When K2MoBr6 in R-3 is calculated with r2SCAN+rVV10, the net moment is 0.2 μB/atom.
When VW2S4 in C2/m is calculated with DFT (PBEsol), the net moment is 0.0 μB/atom.
When Heusler MnRh2Al is calculated with optB88-vdW, the net moment is 1.0 μB/atom.
When NbAg2Cu in P4/mmm, tetragonal (same cell size and shape as NbRu2Cu) is calculated with SOGGA (remark: doubtful: a missing or small moment may come from starting with too little spin, or none), the net moment is 0.0 μB/atom.
When gadolinium vanadate in P2/c, monoclinic (same cell size and shape as GdTaO4) is calculated with TASK, the net moment is 1.2 μB/atom.
We ran PBEsol+U on NdCoSi3 in I4mm and found that its net moment is 0.6 μB/atom.
When MnIn in P6/mmm is calculated with SCAN+rVV10, the net moment is 1.8 μB/atom.
When copper metavanadate in P-1, triclinic is calculated with M05, the net moment is 0.1 μB/atom.